First-principles data

Crystal, Space group, Functional, Result
ScZr2Rh3, P4/mmm, r2SCAN meta-GGA, electric field gradient (EFG) Vzz at scandium nuclei -0.64 ×10²¹ V/m²; η of the EFG at Sc 0.00; absolute value of the nuclear quadrupole coupling constant of scandium 3.41 MHz; highest-frequency Sc NQR line 0.731 MHz; electric field gradient (EFG) Vzz at zirconium nuclei -0.95 ×10²¹ V/m²; η of the EFG at Zr 0.00
Nb3Co3C, Fd-3m, r2SCAN meta-GGA, electric field gradient (EFG) Vzz at niobium nuclei -10.1 ×10²¹ V/m²; η of the EFG at Nb 0.08; absolute value of the nuclear quadrupole coupling constant of niobium 78.4 MHz; highest-frequency Nb NQR line 13.1 MHz; electric field gradient (EFG) Vzz at carbon nuclei -0.16 ×10²¹ V/m²; η of the EFG at C 0.00